According to r2SCAN+rVV10, a neutral vacancy on the In sublattice (V_In) in Nb₆InBi (Pm3̄) has a change in net magnetic moment per vacancy of 0.00 μB.
According to GGA-PBEsol, a neutral vacancy on the O sublattice (V_O) in Sr₂NiScPO₃ (P4/nmm) has a change in net magnetic moment per vacancy of 0.82 μB.